First-principles data

1. Ti-Ni-Cu-Al compound Ti₄NiCu₃Al₄ (Pm, #6): PET-OMat-S (machine-learned potential) compression modulus 120 GPa
2. YAl₂Si₂ (yttrium aluminum silicide) (P-3m1, #164): PET-OMat-S (machine-learned potential) formation energy from the elements -0.4 eV atom⁻¹
3. Li₅BiO (lithium bismuth oxide) (F-43m, #216): PBE+D3(BJ)+SOC volume 17 Å³/atom
4. PbSrTi₂O₆ (lead strontium titanium oxide) (P4/mmm, #123): DFT (PBE) volume 12 Å³/atom
5. V-Pt-Ni compound VPtNi (Imm2, #44): CHGNet 0.3.0 (machine-learned potential) volume 13 Å³/atom
6. B2 RuSc, -3.6% [001] uniaxial strain: DFT (PBE) frequency of the lowest Γ-point optical mode (negative values denote imaginary frequencies) 211.9 cm^-1
7. ordered AlAs₀.₈₇₅Sb₀.₁₂₅ (Pm, #6): GFN1-xTB (tight binding) frequency of the lowest Γ-point optical mode (negative values denote imaginary frequencies) -27.51 cm^-1
8. GeHfN₈Si₂Sn₂ (Pm, #6), biaxial ε∥ = +1.6%, (001) plane: DFT-LDA (remark: doubtful) hole conductivity effective mass (directional harmonic mean) 1.420 m_0